crystal & case & method & remark & result \\
\hline
pristine Pt(111) & reaction Hf(OiPr)4 → C12H27HfO4* + H* (by C-H scission; Hf(OiPr)4 = tetraisopropoxohafnium), 10 Pa gas pressure, 1.67 nm² cell & transition-state theory on optB88-vdW//r²SCAN+rVV10 & r2SCAN+rVV10 missed its lab check on sticking probabilities; its electronic state is in doubt & log10(r$_{net}$ / s⁻¹) per site at 150 °C, competing reactions neglected 4.1; log10(r$_{net}$ / s⁻¹) per site at 250 °C, competing reactions neglected 4.1; log10(r$_{net}$ / s⁻¹) per site at 350 °C, competing reactions neglected 4.0; log10(r$_{net}$ / s⁻¹) per site at 450 °C, competing reactions neglected 4.0 \\
amorphous SiO$_2$ surface bearing 4.1 OH groups per nm² & reaction CoCp(CO)2 → Co(C5H5)(CO)* + CO (CoCp(CO)2 = dicarbonyl(cyclopentadienyl)cobalt) at a full inhibitor layer of bis(dimethylamino)dimethylsilane (bound by SiMe2(NMe2)2 + H* → SiC4H12N* + C2H7N; 2.1 per nm²), 10 Pa gas pressure, 1.45 nm² cell & transition-state theory on HSE06-D3(BJ)//r²SCAN+rVV10 & not checked against measurements; its electronic state is in doubt; one patch of a glass that a learned potential made; the slab has a lower form; with estimated vibrations & log10(r$_{net}$ / s⁻¹) per site at 150 °C, competing reactions neglected -17.2; log10(r$_{net}$ / s⁻¹) per site at 250 °C, competing reactions neglected -13.9; log10(r$_{net}$ / s⁻¹) per site at 350 °C, competing reactions neglected -11.7 \\
bare TiN(100) slab & reaction Mo(CO)6 → Mo(CO)5* + CO* at a full inhibitor layer of butanoic acid (bound by nPrCOOH → C4H7O2* + ½ H2; 5.6 per nm²), 10 Pa gas pressure, 1.78 nm² cell & transition-state theory on rev-vdW-DF2//r²SCAN+rVV10 & not checked against measurements; from a constrained structure, not a true saddle; its electronic state is in doubt; the final products' energy is unknown; with estimated vibrations & log10(r$_{net}$ / s⁻¹) per site at 150 °C, competing reactions neglected -59.5; log10(r$_{net}$ / s⁻¹) per site at 250 °C, competing reactions neglected -48.5; log10(r$_{net}$ / s⁻¹) per site at 350 °C, competing reactions neglected -41.0 \\
Ru(0001) surface with a full monolayer of hydrogen adsorbed at fcc sites & reaction Ru(tmm)(CO)3 → Ru(tmm)(CO)2* + CO* (Ru(tmm)(CO)3 = tricarbonyl(trimethylenemethane)ruthenium), 10 Pa gas pressure, 1.01 nm² cell & transition-state theory on optB88-vdW//r²SCAN+rVV10 & r2SCAN+rVV10 missed its lab check on sticking probabilities; another reaction may be faster; the product can fall back, so it assumes a further step that takes 1 s & log10(r$_{net}$ / s⁻¹) per site at 150 °C, competing reactions neglected -11.7; log10(r$_{net}$ / s⁻¹) per site at 250 °C, competing reactions neglected -12.0; log10(r$_{net}$ / s⁻¹) per site at 350 °C, competing reactions neglected -12.2; log10(r$_{net}$ / s⁻¹) per site at 450 °C, competing reactions neglected -12.4 \\
amorphous HfO$_2$ surface bearing 6.7 OH groups per nm² & reaction Hf(NMe2)4 → HfC8H24N4(H)* (in which the surface's O-H bond parts, with what it took from the surface in brackets; Hf(NMe2)4 = tetrakis(dimethylamido)hafnium) at a full inhibitor layer of dichlorodimethylsilane (bound by SiMe2Cl2 + H* → SiC2H6Cl* + HCl; 3.3 per nm²), less one molecule per cell,, 10 Pa gas pressure, 1.19 nm² cell & transition-state theory on r²SCAN+rVV10 & not checked against measurements; a product has no bond to the surface, and might desorb; one patch of a glass that a learned potential made; the product can fall back, so it assumes a further step that takes 1 s; with estimated vibrations & log10(r$_{net}$ / s⁻¹) per site at 150 °C, competing reactions neglected -15.9; log10(r$_{net}$ / s⁻¹) per site at 250 °C, competing reactions neglected -16.8; log10(r$_{net}$ / s⁻¹) per site at 350 °C, competing reactions neglected -17.5 \\
pristine Cu(111) & reaction [C6H6N]* + Si2Cl6 → Cl* + [C6H6N]Si(SiCl3)Cl2 at a full inhibitor layer of aniline (bound by aniline → C6H6N* + ½ H2; 5.4 per nm²), 10 Pa gas pressure, 1.48 nm² cell & transition-state theory on optB88-vdW//r²SCAN+rVV10 & not checked against measurements; a higher saddle may lie on the way; a surface atom is drawn up, over an unknown barrier; an inhibitor lifts off the surface, over an unknown barrier; an unconfirmed saddle; with estimated vibrations & log10(r$_{net}$ / s⁻¹) per site at 250 °C, competing reactions neglected -10.1; log10(r$_{net}$ / s⁻¹) per site at 400 °C, competing reactions neglected -7.9; log10(r$_{net}$ / s⁻¹) per site at 550 °C, competing reactions neglected -6.4 \\
bare Mo(110) & reaction CoCp2 → C10H9Co* + H* (by C-H scission; CoCp2 = bis(cyclopentadienyl)cobalt), 1.12 nm² cell, gas at 10 Pa & transition-state theory on optB88-vdW//r²SCAN+rVV10 & r2SCAN+rVV10 missed its lab check on sticking probabilities; crowded by its periodic images; the adsorbed molecule has a nearly broken bond & log10(r$_{net}$ / s⁻¹) per site at 150 °C, competing reactions neglected 4.3; log10(r$_{net}$ / s⁻¹) per site at 250 °C, competing reactions neglected 4.2; log10(r$_{net}$ / s⁻¹) per site at 350 °C, competing reactions neglected 4.2; log10(r$_{net}$ / s⁻¹) per site at 450 °C, competing reactions neglected 4.2 \\
pristine W(110) & reaction HfCp(NMe2)3 → C11H22HfN3* + H* (by C-H scission; HfCp(NMe2)3 = (cyclopentadienyl)tris(dimethylamido)hafnium) at a full inhibitor layer of butyltrihydroxysilane (bound by Si(nBu)(OH)3 → SiC4H11O3* + ½ H2; 5.4 per nm²), less one molecule per cell,, 10 Pa gas pressure, 1.48 nm² cell & transition-state theory on optB88-vdW//r²SCAN+rVV10 & not checked against measurements; from a constrained structure, not a true saddle; the final products' energy is unknown; the reference layer relaxed to a lower form; with estimated vibrations & log10(r$_{net}$ / s⁻¹) per site at 150 °C, competing reactions neglected -69.8; log10(r$_{net}$ / s⁻¹) per site at 250 °C, competing reactions neglected -57.8; log10(r$_{net}$ / s⁻¹) per site at 350 °C, competing reactions neglected -49.7 \\
amorphous Al$_2$O$_3$ surface bearing 7.2 OH groups per nm² & reaction O-[C3H9Si]* + WOCl4 → O-WOCl3* + [C3H9Si]Cl at a full inhibitor layer of (dimethylamino)trimethylsilane (bound by SiMe3(NMe2) + H* → SiC3H9* + C2H7N; 2.7 per nm²), less one molecule per cell,, 10 Pa gas pressure, 1.11 nm² cell & transition-state theory on HSE06-D3(BJ)//r²SCAN+rVV10 & not checked against measurements; one patch of a glass that a learned potential made; the slab has a lower form; with estimated vibrations & log10(r$_{net}$ / s⁻¹) per site at 250 °C, competing reactions neglected -1.1; log10(r$_{net}$ / s⁻¹) per site at 400 °C, competing reactions neglected -0.1; log10(r$_{net}$ / s⁻¹) per site at 550 °C, competing reactions neglected -0.2 \\
amorphous MoO3 with 4.1 OH per nm² (a model of molybdenum's native oxide) & reaction Ru(EtCp)2 → C14H17Ru* + H* (by C-H scission; Ru(EtCp)2 = bis(ethylcyclopentadienyl)ruthenium) at a full inhibitor layer of bis(dimethylamino)dimethylsilane (bound by SiMe2(NMe2)2 + H* → SiC4H12N* + C2H7N; 2.0 per nm²), less one molecule per cell,, 1.46 nm² cell, gas at 10 Pa & transition-state theory on HSE06-D3(BJ)//r²SCAN+rVV10 & not checked against measurements; from a constrained structure, not a true saddle; one patch of a glass that a learned potential made; the adsorbed precursor is ionized, so this holds only at about one per cell; the product can fall back, so it assumes a further step that takes 1 s; with estimated vibrations & log10(r$_{net}$ / s⁻¹) per site at 150 °C, competing reactions neglected -3.9; log10(r$_{net}$ / s⁻¹) per site at 250 °C, competing reactions neglected -5.8; log10(r$_{net}$ / s⁻¹) per site at 350 °C, competing reactions neglected -7.1 \\
hydroxylated m-ZrO$_2$($\bar{1}$11) with 4.5 × 10¹⁴ bridging OH/cm² & reaction Ru(acac)3 → Ru(acac)2* + acac* (Ru(acac)3 = tris(acetylacetonato)ruthenium), 10 Pa gas pressure, 1.33 nm² cell & transition-state theory on r²SCAN+rVV10 & this method missed its lab check on sticking probabilities; a lower, reacted state exists; the product can fall back, so it assumes a further step that takes 1 s; with estimated vibrations & log10(r$_{net}$ / s⁻¹) per site at 150 °C, competing reactions neglected 0.0; log10(r$_{net}$ / s⁻¹) per site at 250 °C, competing reactions neglected -1.0; log10(r$_{net}$ / s⁻¹) per site at 350 °C, competing reactions neglected -2.9; log10(r$_{net}$ / s⁻¹) per site at 450 °C, competing reactions neglected -5.0 \\
amorphous WO3 with 4.1 OH per nm² (a model of tungsten's native oxide) & reaction MoCl5 → MoCl4* + Cl* at a full inhibitor layer of 3-hexyne (bound by hexyne + H* → C6H11*; 2.7 per nm²), less one molecule per cell,, 1.46 nm² cell, gas at 10 Pa & transition-state theory on rev-vdW-DF2//r²SCAN+rVV10 & not checked against measurements; one patch of a glass that a learned potential made; the product can fall back, so it assumes a further step that takes 1 s; with estimated vibrations & log10(r$_{net}$ / s⁻¹) per site at 250 °C, competing reactions neglected -5.8; log10(r$_{net}$ / s⁻¹) per site at 400 °C, competing reactions neglected -7.5; log10(r$_{net}$ / s⁻¹) per site at 550 °C, competing reactions neglected -8.6 \\